{"formula": "tetragonal AsZrN2Cl", "sg": "I-4m2", "xc": "SevenNet-l3i5 (machine-learned potential)", "cell volume per atom [Å³/atom]": 16.7}